Ga–O bond cleavage in GaCl$_2$(H$_2$O)-OGa(OH)$_2$(H$_2$O) (a cluster model of Ga$_2$O$_3$) by H$_2$O$_2$ in aqueous solution with the reagent's O–O bond left intact, microsolvated by 3 extra waters, 1 mol/L etchant, metal binds the entering ligand first by B3LYP-D4/C-PCM (remark: this method missed its lab check; the metal has fewer neighbors than in many solids, so may react far more easily than its film; the metal may hold too few waters; ωB97M-V's barriers on metals are below measured ones; forms with a further bridge, which can be much lower, were left out) → Gibbs energy rise at 25 °C (between the two points that set ωB97M-V's barrier) 45.5 kJ/mol
aqueous cleavage of the Ge-Si bond of GeH2-Si on an edge of a ten-atom cage cut from silicon and capped with H, as on a (100) face, with Si elsewhere (a cluster model of SiGe) by OH⁻, 1 M etchant, +3 explicit H2O, direct reaction, no adduct formed by B3LYP-D4/C-PCM (remark: this method missed its lab check; ωB97M-V's barriers for Ge and SiGe are far above those from measured etch rates) → Gibbs energy rise at 25 °C (between the two points that set ωB97M-V's barrier) 122.1 kJ/mol
aqueous cleavage of the Si-B bond of SiF3-BH3⁻ (a cluster model of boron-doped silicon) by HF, microsolvated by 3 extra waters, 1 mol/L etchant, associative route by B3LYP-D4/C-PCM (remark: this method missed its lab check) → Gibbs energy rise at 25 °C (between the two points that set ωB97M-V's barrier) 119.8 kJ/mol
aqueous oxidation of the Si-H bond of SiH(CH3)2-H (a cluster model of hydrogen-rich SiC or SiCO) by HO2⁻, +3 explicit H2O, 1 M etchant, 1-step oxidation by B3LYP-D4/C-PCM (remark: this method missed its lab check) → Gibbs energy rise at 25 °C (between the two points that set ωB97M-V's barrier) 92.6 kJ/mol